Simulation summary

| compound | space group | method | result |
|---|---|---|---|
| hexagonal KNbW6S14 | P-6 | the study of doping limits (r²SCAN+rVV10, against HSE06's band edges) | VBM-referenced Fermi energy at the hole-doping limit 1.35 eV; n-type doping limit (E_CBM − EF) 0.71 eV; lesser of the p-type doping limit above EV and the n-type doping limit below EC 0.71 eV |
| tetragonal Li2CdGeO4 | I-42m | the study of doping limits (r²SCAN, against HSE06's band edges) | VBM-referenced Fermi energy at the hole-doping limit 1.38 eV; n-type doping limit (E_CBM − EF) -0.06 eV |
| Cu5Mg9BeAl5Te20 | I-4 | the study of doping limits (r²SCAN+rVV10, against HSE06's band edges) | VBM-referenced Fermi energy at the hole-doping limit 0.61 eV; n-type doping limit (E_CBM − EF) 1.39 eV; lesser of the p-type doping limit above EV and the n-type doping limit below EC 0.61 eV |
| cubic TiNiSn | F-43m | the study of doping limits (r²SCAN, against HSE06's band edges) | VBM-referenced Fermi energy at the hole-doping limit -0.23 eV; n-type doping limit (E_CBM − EF) -0.79 eV |